{"compound": "YSc2Se3", "space_group": "Immm", "method": "DFT-r2SCAN", "real part of the dielectric function at 633 nm": -3.9, "imaginary part of the dielectric constant at a wavelength of 633 nm": 3.3}
{"compound": "Y₃Ag₅Zn₆", "space_group": "Immm, no. 71", "method": "DFT-r2SCAN", "real part of the dielectric function at 633 nm": -12, "imaginary part of the dielectric constant at a wavelength of 633 nm": 13}
{"compound": "NiPt3", "space_group": "C2/m", "method": "DFT-r2SCAN", "real part of the dielectric function at 633 nm": -18, "imaginary part of the dielectric constant at a wavelength of 633 nm": 25}
{"compound": "Sr₂IrZn₃", "space_group": "Fmmm, no. 69", "method": "DFT-r2SCAN", "real part of the dielectric function at 633 nm": -2.0, "imaginary part of the dielectric constant at a wavelength of 633 nm": 9.5}
{"compound": "Ni₆ZnB₃", "space_group": "Cmc2₁, no. 36", "method": "DFT-r2SCAN", "real part of the dielectric function at 633 nm": -3.3, "imaginary part of the dielectric constant at a wavelength of 633 nm": 19}
{"compound": "NiRu₃As₄", "space_group": "Pm, no. 6", "method": "DFT-r2SCAN", "real part of the dielectric function at 633 nm": 9.6, "imaginary part of the dielectric constant at a wavelength of 633 nm": 20}
{"compound": "ScRh2Sb", "space_group": "Fm-3m", "method": "DFT-r2SCAN", "real part of the dielectric function at 633 nm": 8.3, "imaginary part of the dielectric constant at a wavelength of 633 nm": 12}
{"compound": "Ti₂RhAu", "space_group": "P4/mmm, no. 123", "method": "DFT-r2SCAN", "real part of the dielectric function at 633 nm": -4.6, "imaginary part of the dielectric constant at a wavelength of 633 nm": 16}
{"compound": "Ti3Rh4Zn", "space_group": "R-3m", "method": "DFT-r2SCAN", "real part of the dielectric function at 633 nm": 12, "imaginary part of the dielectric constant at a wavelength of 633 nm": 19}
{"compound": "Ba4Pd3", "space_group": "R-3m", "method": "DFT-r2SCAN", "real part of the dielectric function at 633 nm": 1.1, "imaginary part of the dielectric constant at a wavelength of 633 nm": 14}
{"compound": "Ba₂Pt₄GaSb₃", "space_group": "P4̄m2, no. 115", "method": "DFT-r2SCAN", "real part of the dielectric function at 633 nm": -3.3, "imaginary part of the dielectric constant at a wavelength of 633 nm": 14}
{"compound": "NiP", "space_group": "Pbca, no. 61", "method": "DFT-r2SCAN", "real part of the dielectric function at 633 nm": 2.6, "imaginary part of the dielectric constant at a wavelength of 633 nm": 23}
{"compound": "Sr2Ir3PdSn4", "space_group": "P-4m2", "method": "DFT-r2SCAN", "real part of the dielectric function at 633 nm": -6.4, "imaginary part of the dielectric constant at a wavelength of 633 nm": 12}
{"compound": "Y₂Ru", "space_group": "I4/mmm, no. 139", "method": "r2SCAN+rVV10", "real part of the dielectric function at 633 nm": -0.97, "imaginary part of the dielectric constant at a wavelength of 633 nm": 16}
{"compound": "Sc₂NbRu₅Si₂", "space_group": "P4/mbm, no. 127", "method": "DFT-r2SCAN", "real part of the dielectric function at 633 nm": 23, "imaginary part of the dielectric constant at a wavelength of 633 nm": 21}
{"compound": "Mg₁₄InAl", "space_group": "P4/mmm, no. 123", "method": "DFT-r2SCAN", "real part of the dielectric function at 633 nm": -32, "imaginary part of the dielectric constant at a wavelength of 633 nm": 12}
{"compound": "Rh7Al", "space_group": "Fm-3m", "method": "DFT-r2SCAN", "real part of the dielectric function at 633 nm": -31, "imaginary part of the dielectric constant at a wavelength of 633 nm": 25}
{"compound": "hcp Y", "method": "DFT-r2SCAN", "real part of the dielectric function at 633 nm": 2.6, "imaginary part of the dielectric constant at a wavelength of 633 nm": 20}
{"compound": "CaRhGa₃", "space_group": "I4mm, no. 107", "method": "DFT-r2SCAN", "real part of the dielectric function at 633 nm": -16, "imaginary part of the dielectric constant at a wavelength of 633 nm": 16}
{"compound": "Hf₂Co₃Ir", "space_group": "R3̄m, no. 166", "method": "DFT-r2SCAN", "real part of the dielectric function at 633 nm": 0.62, "imaginary part of the dielectric constant at a wavelength of 633 nm": 31}
{"compound": "AgTa₄Se₆S₂", "space_group": "C2/m, no. 12", "method": "r2SCAN+rVV10", "real part of the dielectric function at 633 nm": 9.8, "imaginary part of the dielectric constant at a wavelength of 633 nm": 3.6}
{"compound": "Mg₅In₄Sn", "space_group": "P4/mmm, no. 123", "method": "DFT-r2SCAN", "real part of the dielectric function at 633 nm": -28, "imaginary part of the dielectric constant at a wavelength of 633 nm": 39}
{"compound": "Mg₃Pd₂PtIn₃", "space_group": "P6̄2m, no. 189", "method": "DFT-r2SCAN", "real part of the dielectric function at 633 nm": -14, "imaginary part of the dielectric constant at a wavelength of 633 nm": 18}
{"compound": "Ti₂VNi₁₂Al", "space_group": "P6̄m2, no. 187", "method": "DFT-r2SCAN", "real part of the dielectric function at 633 nm": -2.3, "imaginary part of the dielectric constant at a wavelength of 633 nm": 41}